Computed values

Formula & Space group & System & Functional & Result & lab value \\
\hline
Ti$_{2}$VWC$_{4}$ & I4/mmm, no. 139 & - & r²SCAN & volume 9.8 Å³/atom & - \\
RbBeB$_{3}$O$_{6}$ & P-6, no. 174 & - & r2SCAN+rVV10 & magnetic moment 0.00 μB/atom & - \\
Li$_{2}$CrO$_{4}$ & I-42d, no. 122 & - & r2SCAN+U & density 2.67 g/cm³; energy above competing phases 13 meV/atom & Li2CrO4 (phenacite structure, R-3): density 2.426 g/cm³ \\
LiLa$_{2}$ScS$_{5}$ & Cmc2$_{1}$, no. 36 & - & GGA-PBE & density 4.20 g/cm³; cohesive energy 5.26 eV/atom & - \\
Cs$_{2}$RbHgF$_{5}$ & Ima2, no. 46 & - & r²SCAN & formation energy -2.48 eV/atom & - \\
L12 TiNi$_{3}$ & Pm-3m, no. 221 & - & r²SCAN & density 8.16 g/cm³; energy above competing phases 17 meV/atom; cohesive energy 5.11 eV/atom; states at Fermi level 0.18 per eV per atom & - \\
LuY$_{2}$Co & Pnma, no. 62 & - & GGA-PBEsol & density 7.14 g/cm³; states at Fermi level 1.06 per eV per atom & - \\
Cs$_{2}$Ag$_{2}$La$_{2}$BrCl$_{9}$ & C2, no. 5 & element: Ag & PET-MAD, harmonic (on a structure that the potential relaxed and DFT didn't) & lowest optical phonon at Γ (negative if imaginary) by a learned potential 18 cm⁻¹; highest phonon at Γ without the LO shift by a learned potential 250 cm⁻¹; lowest phonon among the waves that double the cell (negative if imaginary) by a learned potential 13 cm⁻¹; most imaginary phonon (negative, or 0 if there is none) by a learned potential 0 cm⁻¹; top of the phonon spectrum by a learned potential 255 cm⁻¹; mean phonon frequency by a learned potential 113 cm⁻¹ & - \\